Computed values

Compound  Space group  Case  Functional  Result  experiment
monoclinic AuSn2SiAs3  Pc  -  r2SCAN+rVV10  ρ 7.05 g/cm3; formation energy with respect to competing phases 43 meV per atom; E_coh 3.61 eV per atom; total density of states (TDOS) at EF 0.24 per eV per atom  -
monoclinic Bi2GeS5  P2_1/c  -  r2SCAN+rVV10  ρ 5.48 g/cm3; formation energy with respect to competing phases 13 meV per atom; E_coh 3.49 eV per atom  -
hexagonal MnFeB  P6_3mc  -  PBEsol  ρ 7.67 g/cm3; formation energy with respect to competing phases 282 meV per atom; total density of states (TDOS) at EF 0.55 per eV per atom  -
rhombohedral Ta3Nb2Ir15  R-3m  -  r2SCAN  ρ 20.23 g/cm3; formation energy with respect to competing phases 6 meV per atom; total density of states (TDOS) at EF 0.34 per eV per atom  -
monoclinic AlHfBO5  C2/m  -  r2SCAN  ρ 6.39 g/cm3; formation energy with respect to competing phases 63 meV per atom; E_coh 7.01 eV per atom  -
Ga5Si  P-1  -  r2SCAN  ρ 5.34 g/cm3; formation energy with respect to competing phases 29 meV per atom; E_coh 3.12 eV per atom; total density of states (TDOS) at EF 0.14 per eV per atom  -
orthorhombic BaMnSbSe4  Pnma  -  r2SCAN  ρ 5.15 g/cm3; formation energy with respect to competing phases 73 meV per atom; E_coh 3.59 eV per atom  -
NiZrSnO6  P321  -  r2SCAN+U+rVV10  ρ 6.15 g/cm3; formation energy with respect to competing phases 99 meV per atom  -
anti-PbCl2-type Cs2Se  -  -  r2SCAN  ρ 4.26 g/cm3; formation energy with respect to competing phases -170 meV per atom; E_coh 2.58 eV per atom  Cs2Se (phase not stated): density 4.39 g/cm³ (pycnometric), cohesive energy 2.85 eV per atom (heats of formation)
orthorhombic (H3O)FeO(AsF6)2  Pnma  -  r2SCAN+U+rVV10  ρ 3.43 g/cm3; formation energy with respect to competing phases 72 meV per atom  -
rhombohedral Ni3BeSi4  R-3m  -  r2SCAN  ρ 5.22 g/cm3; formation energy with respect to competing phases -6 meV per atom; E_coh 4.99 eV per atom; total density of states (TDOS) at EF 0.17 per eV per atom  -
monoclinic HoMnPS  P2_1/m  -  r2SCAN+rVV10  ρ 5.34 g/cm3; formation energy with respect to competing phases 77 meV per atom  -
monoclinic AuRuF7  P2_1/c  -  r2SCAN+rVV10  ρ 5.57 g/cm3; formation energy with respect to competing phases 16 meV per atom; E_coh 3.49 eV per atom  -
TaMn2  P63/mmc  -  r2SCAN  ρ 11.30 g/cm3; formation energy with respect to competing phases -8 meV per atom; E_coh 4.90 eV per atom; total density of states (TDOS) at EF 0.78 per eV per atom  -
trigonal GeSbTe  P-3m1  -  vdW-DF3-opt2  ρ 6.13 g/cm3; total density of states (TDOS) at EF 0.111 per eV per atom  -
monoclinic NaLiRuNbO6  Pc  -  r2SCAN  ρ 4.91 g/cm3; formation energy with respect to competing phases 50 meV per atom; E_coh 5.30 eV per atom  -
monoclinic Ag2SeO3  P2_1/c  no spin  r2SCAN+rVV10  ρ 6.68 g/cm3; E_coh 3.50 eV per atom  Ag2SeO3 (P21/c): density 5.93 g/cm³ (298 K)
IrV2O5  P4/mmm  -  r2SCAN+U  ρ 7.06 g/cm3; formation energy with respect to competing phases 310 meV per atom; total density of states (TDOS) at EF 0.13 per eV per atom  -
orthorhombic LaLuTe3  Pnma  -  r2SCAN+rVV10  ρ 7.07 g/cm3; formation energy with respect to competing phases 3 meV per atom; E_coh 4.99 eV per atom  -
monoclinic CuMgAuO2  P2_1/c  -  r2SCAN  ρ 9.46 g/cm3; formation energy with respect to competing phases 69 meV per atom; E_coh 4.37 eV per atom; total density of states (TDOS) at EF 0.11 per eV per atom  -
triclinic ZnAl2SnO6  P1  -  r2SCAN+rVV10  ρ 5.40 g/cm3; formation energy with respect to competing phases 86 meV per atom; E_coh 5.54 eV per atom  -
monoclinic CeNb2Sb4  C2/m  -  r2SCAN+rVV10  ρ 7.88 g/cm3; formation energy with respect to competing phases 253 meV per atom; E_coh 4.54 eV per atom; total density of states (TDOS) at EF 0.69 per eV per atom  -
monoclinic Mo2B2O9  Pm  -  r2SCAN  ρ 3.59 g/cm3; formation energy with respect to competing phases 28 meV per atom; E_coh 6.01 eV per atom  -
orthorhombic Cs4MgTl4Sn8  Immm  -  r2SCAN  ρ 4.85 g/cm3; formation energy with respect to competing phases 49 meV per atom; E_coh 2.46 eV per atom  -